Calculated properties

PBE gives antifluorite lithium oxide(311) surface (film 12.6 angstroms in thickness) an ionization potential of 4.2 eV. HSE06@PBE gives a thin (010)-oriented layer of GaAl2P3 (slab thickness ca. 12 Å, Miller indices {110} in the underlying cubic lattice, N substitution at the outermost P positions) an ionization potential of 5.2 eV. HSE06@PBE gives rhombohedral NaBiTe2(11-20) surface (space group R-3m, rhombohedral) (film 9.0 angstroms in thickness) an ionization potential of 5.3 eV. PBE predicts that trigonal AlBN2(11-20) surface (space group P3m1, trigonal) (film 4.3 angstroms in thickness) has an ionization potential of 4.9 eV. PBE predicts that rhombohedral Zr2Rh2BiSb(11-20) surface (space group R3m, rhombohedral) (film 9.0 angstroms in thickness) has an ionization potential of 4.0 eV. PBE+D3(BJ) gives an ultrathin sheet of monoclinic W3S4Se2 (space group Cm, monoclinic) (2 monolayers) (remark: doubtful) an ionization potential of 5.6 eV. r²SCAN gives orthorhombic silica(110) surface (space group C2221, orthorhombic) (film 13.0 angstroms in thickness) an ionization potential of 6.6 eV. Measurements on SiO2 (amorphous) find an ionisation energy of 9.4 eV. PBE predicts that rhombohedral CdHgS2(11-20) surface (space group R3m, rhombohedral) (film 6.2 angstroms in thickness) has an ionization potential of 5.7 eV. PBEsol gives the (110) surface of zinc-blende SnC (space group F-43m) (7.1 Å film, hydrogen-capped) an ionization potential of 4.6 eV. LDA gives monoclinic InAl3AsBi3(010) surface (space group Cm, monoclinic) (film 8.9 angstroms in thickness) an ionization potential of 4.8 eV. PBE+D3(BJ) gives a sheet of GeSSe (space group P3m1) (1 layer) (remark: doubtful) an ionization potential of 5.9 eV. PBE gives the (11-20) surface of Sn2STe (space group R-3m) (4.3 Å film) an ionization potential of 4.7 eV.